compound & symmetry & system & theory & remark & electron affinity [eV] \\
\hline
Hf$_{2}$SnSe$_{6}$ & #162 & freestanding sheet, N = 3 layers & HSE12 & - & 5.51 \\
CdSiP$_{2}$ chalcopyrite & - & (110) surface plane, film thickness 10.0 Å & r2SCAN+D4 & - & 4.37 \\
RhAsTe & - & slab model of the (001) surface, roughly 12 Å in thickness, outermost As sites occupied by P & r2SCAN & - & 4.72 \\
Mo2SSeTe2 & Cm & sheet, 4 layers & r2SCAN & doubtful & 4.40 \\
VNbO$_{4}$ & #13 & (001) surface plane, film thickness 5.0 Å & HSE06 & - & 3.94 \\
PbS$_{2}$ & #205 & (110) surface plane, film thickness 9.7 Å & r2SCAN+SOC & - & 3.60 \\
AuTlBr$_{4}$ & #12 & freestanding sheet, N = 4 layers & r2SCAN+rVV10 & - & 5.97 \\
Pb5SSe2Te2 & Imm2 & (010) surface, 9.3 Å film & r2SCAN & - & 3.64 \\
PtGeTe & Pca21 & (010) surface, 12.6 Å film & HSE06 & - & 4.98 \\
In$_{2}$Ga$_{3}$PSb$_{4}$ & #160 & (11$\bar{2}$0) surface plane, film thickness 8.7 Å & HSE06 & - & 3.68 \\
Hf2PtSe3Te3 & - & sheet & LDA & - & 4.77 \\
Mg$_{2}$CdS$_{3}$ & #43 & (010) surface plane, film thickness 18.1 Å & HSE06 & - & 3.39 \\
Ti$_{2}$SnO$_{6}$ & #162 & (10$\bar{1}$1) surface plane, film thickness 12.4 Å & HISS+SOC & - & 4.37 \\
AgZn2GaS4 & - & (100) film, about 11 Å thick ({110} on the underlying tetragonal axes), with Te for the outermost S & SOGGA & - & 4.24 \\
Y2Ge3N4O3 & P-421m & (100) surface, 3.9 Å film & HSE06 & - & 2.35 \\
BaZnGe & P63/mmc & (11-20) surface, 8.8 Å film & PBEsol & - & 2.93 \\